First-principles data

| Crystal | Space group | Case | Method | Bulk resistivity at room temperature [μΩ cm] |
|---|---|---|---|---|
| AgTi | P-3m1 | 2/2 superlattice | DFT (r2SCAN) | 113.5 |
| ZrNbCGa | P-3m1 | - | DFT (r2SCAN) | 45.6 |
| TaTiMo2 | Cmmm | - | DFT (PBEsol) | 16.8 |
| RuRhGa2 | Fm-3m | - | DFT (PBEsol) | 4.7 |
| AgLaNiZn | R3m | lattice fixed to that of LaRhNiZn | DFT (r2SCAN) | 24.1 |
| AsCHfTi | P6_3mc | - | DFT (PBEsol) | 44.6 |
| Al2NiPt | Fm-3m | - | DFT (r2SCAN) | 9.7 |
| Y3AlN | Pm-3m | +1.6% biaxial strain in the (111) plane, other dimensions held | DFT (r2SCAN) | 27.6 |